orthorhombic Mg2PbGeN4 (No. 31) | r2SCAN meta-GGA | cell volume per atom: 13 A^3/atom
trigonal MoVS2Se2 (No. 156), at 1 GPa | HSE06+D3(BJ) | magnetic moment per atom: 0.2 μB/atom
orthorhombic N (No. 20) | vdW-DF3-opt1 | min. optical phonon freq. at Γ (imag. as negative): 44.81 cm^-1
monoclinic Cs4SeS5 (No. 8) | r2SCAN meta-GGA (remark: without LO-TO splitting) | highest optical phonon frequency at Γ: 462 cm^-1